## rhombohedral HfSn3S7Se [R3m, rhombohedral]
MACE-MPA-0 (machine-learned potential) results
remark: without LO-TO splitting
highest zone-center phonon: 319 cm-1

## Cu2NiSn [P4/mmm], -1.5% uniaxial strain along [110]
PBEsol results
remark: without LO-TO splitting
highest zone-center phonon: 238 cm-1